Simulation summary

[WC] monoclinic ordered TiGe0.5Si1.5 (P2/c): N(E) within ~0.4 eV of EF = 0.356 states/eV per atom
[DFT (PBEsol)] gamma-YPS (P2_1/c), (010) surface, 5.4 Å thick film: nearest-neighbor distance averaged over all atoms = 1.738 angstrom, slab thickness between the outermost nuclei = 4.204 angstrom, minimum interatomic distance = 1.629 angstrom